When a two-atom system of uncharged S and V in free space (lowest electronic state found, relative to the separated-atom limit) is calculated with scalar-relativistic Hartree-Fock (remark: not checked against measurements), the interaction potential at an internuclear distance of 1.8 Å is 0.301 eV.

When cyclo[C(CCH)CHCH(O)CHCH]_ad + O_ad → cyclo[C(CC)CHCH(O)CHCH]_ad + OH_ad on the (10-11) surface of Ru is calculated with rev-vdW-DF2 (remark: not checked against measurements), the ΔE_rxn (species adsorbed separately) is 0.49 eV.

We ran transition-state theory on r²SCAN+rVV10 on Mo(CO)6 adsorbed on a full inhibitor layer of methanesulfonic acid (bound by MeSO3H + OH* → CH3SO3* + H2O; 3.4 per nm²) on amorphous SiO₂ with 4.1 OH/nm² (supercell area 1.45 nm², p_gas = 10 Pa) (remark: not checked against measurements; one patch of a glass that a learned potential made; the slab has a lower form; with estimated vibrations) and found that its log10(equilibrium coverage) of the molecularly adsorbed species at 250 °C, as a fraction of sites and with reactions neglected is -7.3.

We ran transition-state theory on rev-vdW-DF2//r²SCAN+rVV10 on the reaction O-H* + MoOF4 → O-MoOF3* + HF on amorphous TiO2 with 4.1 OH per nm² (1.46 nm² cell, gas at 10 Pa) (remark: not checked against measurements; one patch of a glass that a learned potential made) and found that its Arrhenius activation energy for product desorption into the gas phase at 250 °C is 0.36 eV and its log10(k_des/s⁻¹) of the gaseous product at 250 °C is 12.5.